First-principles data

Within HSE06 hybrid DFT, Sr replacing Ac (SrAc) in trigonal AcLi2NaP2 in No. 164 (25% Sr-doped) is found to have a calculated gap between the highest occupied and lowest unoccupied levels of 0.000 eV.